Simulation summary

Cd8SSeTe6 [Pmm2], +1% biaxial strain in the (100) plane by HSE06@PBE → calculated band gap 1.05 eV
LaZr₃Si₄ (lanthanum zirconium silicide) [Pm, monoclinic] by r²SCAN → calculated band gap 0.00 eV
HfTi₃O₈ (hafnium titanium oxide) [Immm, orthorhombic], uniaxial strain ∥ [010]: +2%, transverse dimensions constant by GFN1-xTB (tight binding) → calculated band gap 1.50 eV
CsLuS₂ (cesium lutetium sulfide) [P6₃/mmc, hexagonal], +3% equibiaxial strain in (0001), other strain components zero by HSE06 → calculated band gap 3.20 eV
InGa2N3 [I-4m2], -1% uniaxial strain along [001] by GW (G₀W₀@PBE) → calculated band gap 1.49 eV
InGaB₂N₄ [P2/m, monoclinic] by PBE0@PBE → calculated band gap 3.45 eV
Zn₂SSe [P4̄m2, tetragonal] by HSE06 → calculated band gap 2.65 eV
GaNbS₄ (gallium niobium sulfide) [P2/m, monoclinic] by HSE03 (remark: doubtful: the step to a band edge, which was taken from another method's bands, may not hold here) → calculated band gap 0.00 eV